Computed values

With r2SCAN+U, we obtain for VWO4 (space group I41md, no. 109) a magnetic moment of 0.50 μB/atom. Calculations on ThMnSi2 (space group Cmcm) with DFT-r2SCAN yield a mean atomic volume of 18.6 A^3/atom. Calculations on TiOF (titanium(III) oxyfluoride) (space group P21/c, no. 14) with r2SCAN+U yield a maximum local magnetic moment of 0.70 μ_B, a magnetic polarization J of 0.00 T and an energy of the lowest non-ferromagnetic order relative to the ferromagnetic state of -10 meV per magnetic atom. Calculations on ErAl3(BO3)4 (erbium aluminium borate) (space group R32, no. 155) with DFT-PBE yield a ρ of 4.37 g/cm^3 and a ΔE vs. competing phases of 4 meV/atom. Calculations on Cs2LiScCl6 (space group P-3m1) with TASK yield a theoretical TASK lowest direct band gap minus fundamental band gap of 0.00 eV. Calculations on NaAuF4 (sodium tetrafluoroaurate(III)) (space group I4/mcm, no. 140) with r2SCAN+rVV10 yield a theoretical minimum direct band gap of 2.55 eV. Calculations on Eu2BS3Br (space group Cc, no. 9) with r2SCAN+rVV10 yield a maximum local magnetic moment of 6.84 μ_B, a magnetic polarization J of 0.97 T and an energy of the lowest non-ferromagnetic order relative to the ferromagnetic state of 8 meV per magnetic atom. With DFT-r2SCAN, we obtain for ZnPdF4 (space group I41md, no. 109) a ρ of 5.36 g/cm^3, a ΔE vs. competing phases of 20 meV/atom and a cohesive energy (E_coh) of 3.50 eV per atom. With PBEsol+U+V, we obtain for Ni5F12 (space group Cmmm, no. 65) (element: Ni) a mean linear-response U of 8.44 eV, an average intersite interaction V with the ligands from linear-response theory of 1.11 eV and a d character of the VBM (PBEsol+U+V) of 10 %. Calculations on LiTaPt2 (space group C2/m) with DFT-r2SCAN yield an enthalpy of formation of -0.57 eV per atom. Calculations on SrTeO4 (strontium tellurate) (space group Pbcn, no. 60) with r2SCANh yield a magnetic moment of 0.00 μB/atom. Calculations on LaPt2 (space group P6/mmm, no. 191) with DFT-r2SCAN (remark: the magnetic order is undecided) yield a magnetic moment of 0.10 μB/atom. Calculations on UCuPO (space group P4/nmm, no. 129) with DFT-r2SCAN yield a ρ of 9.75 g/cm^3, a ΔE vs. competing phases of -30 meV/atom and a cohesive energy (E_coh) of 5.76 eV per atom. Calculations on Y2AlGe2 (space group Immm, no. 71) with DFT (LDA) yield a ρ of 5.75 g/cm^3 and a total density of states (TDOS) at EF of 0.53 per eV per atom. With DFT-r2SCAN, we obtain for Ba2CuIrO6 (space group I4/m, no. 87) a mean atomic volume of 13.3 A^3/atom. With DFT-PBE, we obtain for Sr2OsO6 (space group Fm-3m, no. 225) a magnetic moment of 0.00 μB/atom.